Task: estimate the RPBE on rescaled rev-vdW-DF2 geometries result for Mo/Si-terminated tetragonal MoSi₂(110) with one Si atom 2.3 Å below the surface replaced by B (remark: the same calculation in rev-vdW-DF2 missed its lab check on pure metals).
Answer: substitution energy E_sub with BH₃ gas minus 3/2 H₂ as the B reservoir and solid Si as the Si reservoir 0.75 eV and segregation energy relative to the equivalent site 4.5 Å below the surface (negative if this site is favored) -0.10 eV

Q: What does BEEF-vdW on rescaled rev-vdW-DF2 geometries give for Ag in place of one Rh atom in the top plane of the Rh(110) surface (remark: the same calculation in rev-vdW-DF2 missed its lab check on pure metals)?
A: The E_sub (Ag replacing Rh, solid Ag and Rh as references) is -0.29 eV and the segregation energy relative to the equivalent site 5.2 Å below the surface (negative if this site is favored) is -1.37 eV.

Q: What does rev-vdW-DF2 give for Ir substituting for one Al atom at a depth of 4.2 Å in Al/Ni-terminated NiAl(110) (remark: this method missed its lab check on pure metals)?
A: The E_sub (Ir replacing Al, solid Ir and Al as references) is 1.36 eV.

Q: What does RPBE on rescaled rev-vdW-DF2 geometries give for one O atom replacing one Si atom 3.1 Å under the Si-terminated (011) face of PtSi (O relaxes to an off-site position, axes chosen so that b < a < c) (remark: the same calculation in rev-vdW-DF2 missed its lab check on pure metals; a whole plane shifted sideways, so it may depend on the slab's size)?
A: The E_f(O_Si) referenced to H₂O(g) − H₂(g) and solid Si is 2.40 eV and the segregation energy relative to the equivalent site 5.1 Å below the surface (negative if this site is favored) is -0.72 eV.

Q: What does RPBE on rescaled rev-vdW-DF2 geometries give for the B_Ni defect 3.8 Å beneath the Si-terminated (111) surface of NiSi₂ (remark: the same calculation in rev-vdW-DF2 missed its lab check on pure metals)?
A: The ΔE for host + BH₃(g) → host with B replacing one Ni + 3/2 H₂(g) + Ni(s, ferromagnetic) is 2.27 eV.

Q: What does PBEsol on r2SCAN geometries give for Sn substituted at the Ta position in non-crystalline Ru₃₇Ta₃₇N₂₆ (averaged over sites) (remark: not checked against measurements; a learned potential made the glass; only 2 sites gave a value)?
A: The substitution energy relative to bulk Sn and bulk Ta is 2.64 eV.

Task: estimate the BEEF-vdW on rescaled rev-vdW-DF2 geometries result for the B_Si defect 2.1 Å beneath the Sc-terminated (010) surface of ScSi (axes c < a < b) (remark: the same calculation in rev-vdW-DF2 missed its lab check on pure metals; run without spin, though it may be magnetic).
Answer: substitution energy E_sub with BH₃ gas minus 3/2 H₂ as the B reservoir and solid Si as the Si reservoir 0.04 eV

Task: estimate the RPBE on rescaled rev-vdW-DF2 geometries result for Mg in place of one Al atom 2.1 Å below the Al/Co-terminated CoAl(110) surface (remark: the same calculation in rev-vdW-DF2 missed its lab check on pure metals).
Answer: E_sub (Mg replacing Al, solid Mg and Al as references) 1.61 eV and segregation energy relative to the equivalent site 4.1 Å below the surface (negative if this site is favored) 0.13 eV

Task: estimate the rev-vdW-DF2 result for a single boron atom substituted into the molybdenum lattice 1.4 Å beneath the (100) face (remark: this method missed its lab check on pure metals; a whole plane shifted sideways, so it may depend on the slab's size).
Answer: substitution energy E_sub with BH₃ gas minus 3/2 H₂ as the B reservoir and solid Mo as the Mo reservoir -0.51 eV and segregation energy relative to the equivalent site 4.6 Å below the surface (negative if this site is favored) -1.71 eV

Task: estimate the RPBE on rescaled rev-vdW-DF2 geometries result for Ti in place of one Cu atom in the top plane of the Cu(110) surface (remark: the same calculation in rev-vdW-DF2 missed its lab check on pure metals).
Answer: E_sub (Ti replacing Cu, solid Ti and Cu as references) 0.75 eV and segregation energy relative to the equivalent site 3.7 Å below the surface (negative if this site is favored) 0.49 eV

Q: What does BEEF-vdW on rescaled rev-vdW-DF2 geometries give for Ti substituting for one Al atom at a depth of 2.2 Å in Al/Rh-terminated RhAl(110) (remark: the same calculation in rev-vdW-DF2 missed its lab check on pure metals)?
A: The E_sub (Ti replacing Al, solid Ti and Al as references) is 0.21 eV and the segregation energy relative to the equivalent site 4.3 Å below the surface (negative if this site is favored) is -0.21 eV.

Q: What does BEEF-vdW on rescaled rev-vdW-DF2 geometries give for a single copper atom substituted into the iridium lattice 1.8 Å beneath the (100) face (remark: the same calculation in rev-vdW-DF2 missed its lab check on pure metals; the real surface reconstructs, unlike this one)?
A: The E_sub (Cu replacing Ir, solid Cu and Ir as references) is 0.53 eV and the segregation energy relative to the equivalent site 3.8 Å below the surface (negative if this site is favored) is 0.04 eV.

Q: What does rev-vdW-DF2 give for one Ag atom replacing one Al atom 2.8 Å under the Al-terminated (100) face of RuAl (remark: this method missed its lab check on pure metals)?
A: The E_sub (Ag replacing Al, solid Ag and Al as references) is 3.04 eV and the segregation energy relative to the equivalent site 5.8 Å below the surface (negative if this site is favored) is -0.32 eV.

Task: estimate the RPBE on rescaled rev-vdW-DF2 geometries result for a single oxygen atom substituted into the tantalum lattice 4.6 Å beneath the (110) face (O moves off-site on relaxation) (remark: the same calculation in rev-vdW-DF2 missed its lab check on pure metals).
Answer: E_f(O_Ta) referenced to H₂O(g) − H₂(g) and solid Ta 0.92 eV

Q: What does r2SCAN+rVV10 on rescaled rev-vdW-DF2 geometries give for Si-terminated C49-TiSi₂(021) with one Ti atom 1.3 Å below the surface replaced by C (axes a < c < b, C relaxes off the site) (remark: the same calculation in rev-vdW-DF2 missed its lab check on pure metals; the real surface would probably be partly covered by its own adatoms)?
A: The ΔE for host + CH₄(g) → host with C in place of one Ti + 2 H₂(g) + Ti(s) is 5.15 eV and the segregation energy relative to the equivalent site 4.5 Å below the surface (negative if this site is favored) is -0.77 eV.

Q: What does DFT-r2SCAN give for Mo substituted at the Ru position in non-crystalline Ru₃₇Ta₃₇N₂₆ (averaged over sites) (remark: not checked against measurements; a learned potential made the glass; only 2 sites gave a value)?
A: The substitution energy relative to bulk Mo and bulk Ru is 0.49 eV.

Q: What does RPBE on rescaled rev-vdW-DF2 geometries give for one Al atom replacing one Si atom 1.5 Å under the Si-terminated (111) face of CoSi₂ (remark: the same calculation in rev-vdW-DF2 missed its lab check on pure metals; the thin clean slab is slightly more stable with its upper planes slid)?
A: The E_sub (Al replacing Si, solid Al and Si as references) is 0.18 eV and the segregation energy relative to the equivalent site 6.1 Å below the surface (negative if this site is favored) is 0.07 eV.

Q: What does RPBE on rescaled rev-vdW-DF2 geometries give for Sn in place of one Si atom 3.5 Å below the Ni-terminated δ-Ni2Si(100) surface (axes b < a < c) (remark: the same calculation in rev-vdW-DF2 missed its lab check on pure metals; the clean slab may be magnetic)?
A: The Sn-for-Si substitution energy vs. α-Sn(s) and Si(s) is 1.74 eV.

Task: estimate the RPBE on rescaled rev-vdW-DF2 geometries result for O-doped Ru(10-10) (one substitutional O in the topmost layer) (O moves off-site on relaxation) (remark: the same calculation in rev-vdW-DF2 missed its lab check on pure metals; metastable, as the impurity lies lower away from the site).
Answer: E_f(O_Ru) referenced to H₂O(g) − H₂(g) and solid Ru 0.96 eV and segregation energy relative to the equivalent site 4.6 Å below the surface (negative if this site is favored) -3.04 eV

Task: estimate the BEEF-vdW on rescaled rev-vdW-DF2 geometries result for Cu in place of one Co atom 4.3 Å below the Co/Si-terminated CoSi(100) surface (remark: the same calculation in rev-vdW-DF2 missed its lab check on pure metals; the clean slab may be magnetic).
Answer: E_f(Cu_Co) vs. solid Cu and FM bulk Co 1.28 eV

Task: estimate the rev-vdW-DF2 result for Al in place of one Cu atom 3.5 Å below the Al-terminated θ-CuAl2(001) surface (remark: this method missed its lab check on pure metals).
Answer: E_sub (Al replacing Cu, solid Al and Cu as references) 0.87 eV

Q: What does rev-vdW-DF2 give for I-doped Nb(110) (one substitutional I in the topmost layer) (I moves off-site on relaxation) (remark: this method missed its lab check on pure metals)?
A: The I-for-Nb substitutional energy with μ(I) = E(HI, gas) − ½E(H₂, gas) and μ(Nb) = E(solid Nb) per atom is -1.75 eV and the segregation energy relative to the equivalent site 4.6 Å below the surface (negative if this site is favored) is -2.60 eV.

Task: estimate the BEEF-vdW on rescaled rev-vdW-DF2 geometries result for the Al₃Sc(111) slab with one Ti atom substituted at the Sc site 4.9 Å below its Al/Sc-terminated surface (remark: the same calculation in rev-vdW-DF2 missed its lab check on pure metals).
Answer: E_sub (Ti replacing Sc, solid Ti and Sc as references) 0.26 eV

Task: estimate the rev-vdW-DF2 result for Br in place of one Al atom 4.0 Å below the Al-terminated Al3Ti(110) surface (remark: this method missed its lab check on pure metals).
Answer: Br-for-Al substitutional energy with μ(Br) = E(HBr, gas) − ½E(H₂, gas) and μ(Al) = E(solid Al) per atom 1.61 eV

Q: What does r2SCAN+rVV10 on rescaled rev-vdW-DF2 geometries give for W in place of one Si atom 4.1 Å below the Si-terminated NbSi2(10-12) surface (remark: the same calculation in rev-vdW-DF2 missed its lab check on pure metals)?
A: The E_sub (W replacing Si, solid W and Si as references) is 2.53 eV.

Task: estimate the r2SCAN+rVV10 on rescaled rev-vdW-DF2 geometries result for substitutional N on the Rh site 3.3 Å below the Si-terminated (011) surface of MnP-type RhSi (N relaxes to an off-site position, axes chosen so that b < a < c) (remark: the same calculation in rev-vdW-DF2 missed its lab check on pure metals).
Answer: substitution energy E_sub with NH₃ gas minus 3/2 H₂ as the N reservoir and solid Rh as the Rh reservoir 3.58 eV

Q: What does DFT-r2SCAN give for Zr substituted at the Ta position in non-crystalline Ru₅₀Ta₅₀ (averaged over sites) (remark: not checked against measurements; a learned potential made the glass; only 2 sites gave a value)?
A: The substitution energy relative to bulk Zr and bulk Ta is -0.19 eV.

Q: What does RPBE on rescaled rev-vdW-DF2 geometries give for P substituting for one Si atom at a depth of 2.6 Å in Si/Ti-terminated Ti₅Si₃(0001) (remark: the same calculation in rev-vdW-DF2 missed its lab check on pure metals)?
A: The substitution energy E_sub with PH₃ gas minus 3/2 H₂ as the P reservoir and solid Si as the Si reservoir is -0.75 eV and the segregation energy relative to the equivalent site 5.1 Å below the surface (negative if this site is favored) is 0.01 eV.

Task: estimate the rev-vdW-DF2 result for B in place of one Pt atom 2.3 Å below the Pt(111) surface (B relaxes off the site) (remark: this method missed its lab check on pure metals).
Answer: substitution energy E_sub with BH₃ gas minus 3/2 H₂ as the B reservoir and solid Pt as the Pt reservoir -1.45 eV and segregation energy relative to the equivalent site 4.6 Å below the surface (negative if this site is favored) -0.56 eV

Task: estimate the rev-vdW-DF2 result for Ir in place of one Ni atom 4.0 Å below the Ni/Si-terminated NiSi(111) surface (axes b < a < c) (remark: this method missed its lab check on pure metals).
Answer: E_f(Ir_Ni) vs. solid Ir and FM bulk Ni -0.26 eV

Q: What does r2SCAN+rVV10 on rescaled rev-vdW-DF2 geometries give for the Sn_Ir defect 0.8 Å beneath the Si-terminated (011) surface of IrSi (Sn relaxes to an off-site position, axes chosen so that b < a < c) (remark: the same calculation in rev-vdW-DF2 missed its lab check on pure metals)?
A: The Sn-for-Ir substitution energy vs. α-Sn(s) and Ir(s) is 0.43 eV.

Task: estimate the BEEF-vdW on rescaled rev-vdW-DF2 geometries result for one Br atom filling a single W vacancy 5.1 Å beneath the Si-terminated (112) facet of tetragonal-phase WSi₂ (remark: the same calculation in rev-vdW-DF2 missed its lab check on pure metals; metastable, as a structure with a displaced host atom lies lower).
Answer: Br-for-W substitutional energy with μ(Br) = E(HBr, gas) − ½E(H₂, gas) and μ(W) = E(solid W) per atom 7.24 eV